DFT results

When Sn5STe4 (Imm2, no. 44) (biaxially strained by +3% in the (100) plane) is calculated with r²SCAN, the volume is 33.1 Å³ per atom.
We ran HSE06+D3(BJ) on TaNb5C3Te6 (Cm, no. 8) and found that its formation energy is -0.65 eV per atom.
When W4IrRhAl6 (P-3m1, no. 164) is calculated with MS2, the density of states within about 0.4 eV of the Fermi level is 0.414 states/eV per atom.
We ran r²SCAN on HMnOCl (Cmc2_1, no. 36) and found that its volume is 13.5 Å³ per atom.
When InTiPt6 (P4/mmm, no. 123) (same cell size and shape as CaTiPt6) is calculated with r²SCAN, the mean distance to the nearest neighbour is 2.771 Å and the mean distance from the In site to its 12 nearest neighbours is 2.873 Å.
We ran BEEF-vdW on Pd2In3 (P-3m1, no. 164) and found that its volume is 21.3 Å³ per atom.
We ran r²SCAN on Rb2SrSn2S4 (C2/m) (+2% biaxial strain in the (001) plane) (remark: doubtful) and found that its hole mass (harmonic mean over directions) is 0.617 m_e.
When Ta2Pd4Hg3 (C2/m, no. 12) is calculated with GGA-PBEsol, the density is 15.32 g/cm³, the mean distance to the nearest neighbour is 2.783 Å, the lattice constant a is 8.891 Å, the lattice constant b is 3.997 Å, the lattice constant c is 8.855 Å and the β of the conventional cell is 106.9 °.